{"compound": "CuInGeS4", "space_group": "I-4", "system": "+2.4% biaxial strain in the (001) plane, other dimensions held", "method": "DFT (PBE)", "E_strain [meV per atom]": 5.328, "average in-plane stress (σxx + σyy)/2 (tensile > 0) [GPa]": 1.673}
{"compound": "SbFeNi2O6", "space_group": "R3", "system": "+2% biaxial strain in the (0001) plane", "method": "PET-OMat-S (machine-learned potential)", "E_strain [meV per atom]": 8.857, "average in-plane stress (σxx + σyy)/2 (tensile > 0) [GPa]": 6.387}
{"compound": "WMoS2Se2", "space_group": "P-6m2", "system": "-1.5% biaxial strain in the (0001) plane", "method": "PBE+D3(BJ)", "E_strain [meV per atom]": 7.206, "average in-plane stress (σxx + σyy)/2 (tensile > 0) [GPa]": -4.127}
{"compound": "InGa2AlSe6", "space_group": "R3", "system": "-3% uniaxial strain along [0001], other dimensions held", "method": "PET-MAD-S 1.6 (machine-learned potential)", "E_strain [meV per atom]": 7.700, "uniaxial stress (tension positive) [GPa]": -3.725}
{"compound": "Mo4SSe4Te3", "space_group": "P3m1", "system": "+1% biaxial strain in the (0001) plane", "method": "PBE+D3(BJ)", "E_strain [meV per atom]": 2.572, "average in-plane stress (σxx + σyy)/2 (tensile > 0) [GPa]": 1.918}
{"compound": "AuPb4", "space_group": "Ccce", "system": "+3.6% shear strain between [100] and [001]", "method": "MACE-MPA-0 (machine-learned potential)", "E_strain [meV per atom]": 1.360, "tangential stress [GPa]": 0.405}
{"compound": "Ge2Al2Te5", "space_group": "P-3m1", "system": "+2.4% biaxial strain in the (0001) plane, other dimensions held", "method": "rev-vdW-DF2", "E_strain [meV per atom]": 10.08, "average in-plane stress (σxx + σyy)/2 (tensile > 0) [GPa]": 2.346}
{"compound": "ordered WS1.5Se0.5", "system": "freestanding sheet, +1% uniaxial strain along a shortest lattice vector", "method": "MACE-MPA-0 (machine-learned potential)", "E_strain [meV per atom]": 1.160, "uniaxial stress (tension positive) [N/m]": 1.239}
{"compound": "Ni3Al2", "space_group": "P4/mmm", "system": "+1.5% biaxial strain in the (001) plane", "method": "PET-OMat-S (machine-learned potential)", "E_strain [meV per atom]": 1.873, "average in-plane stress (σxx + σyy)/2 (tensile > 0) [GPa]": 1.847}
{"compound": "HfSSe", "system": "sheet, +1.6% uniaxial strain along a shortest lattice vector", "method": "SevenNet-0 (machine-learned potential)", "E_strain [meV per atom]": 1.649, "uniaxial stress (tension positive) [N/m]": 0.818}
{"compound": "Mg2PBr", "space_group": "P3m1", "system": "-3.6% biaxial strain in the (0001) plane, other dimensions held", "method": "SevenNet-l3i5 (machine-learned potential)", "E_strain [meV per atom]": 26.27, "average in-plane stress (σxx + σyy)/2 (tensile > 0) [GPa]": -5.401}
{"compound": "In5Cl9", "space_group": "R-3c", "system": "-2.4% biaxial strain in the (0001) plane", "method": "PET-OMAD-S (machine-learned potential)", "E_strain [meV per atom]": 3.815, "average in-plane stress (σxx + σyy)/2 (tensile > 0) [GPa]": -1.023}
{"compound": "ordered CdSe0.25Te0.75", "space_group": "P3m1", "system": "+2% biaxial strain in the (0001) plane", "method": "bond-order (force field)", "E_strain [meV per atom]": 5.927, "average in-plane stress (σxx + σyy)/2 (tensile > 0) [GPa]": 1.436}
{"compound": "ordered Zr0.25Ti0.75O2", "space_group": "Immm", "system": "+2% biaxial strain in the (001) plane, other dimensions held", "method": "rigid-ion Morse (force field)", "E_strain [meV per atom]": 16.00, "average in-plane stress (σxx + σyy)/2 (tensile > 0) [GPa]": 10.97}
{"compound": "In2GaAsSb2", "space_group": "Imm2", "system": "+3.6% biaxial strain in the (010) plane", "method": "PET-OMat-S (machine-learned potential)", "E_strain [meV per atom]": 20.73, "average in-plane stress (σxx + σyy)/2 (tensile > 0) [GPa]": 2.767}
{"compound": "27R-silicon carbide", "space_group": "R3m", "system": "+3.6% uniaxial strain along [1-100], other dimensions held", "method": "CHGNet 0.3.0 (machine-learned potential)", "E_strain [meV per atom]": 11.60, "uniaxial stress (tension positive) [GPa]": 9.971}